Computed values

Compound & System & Method & Energy relative to the P63/m structure [meV/atom] \\
\hline
beta-Si$_3$N$_4$ & P63 before optimization & GGA-PBE & 0.00 \\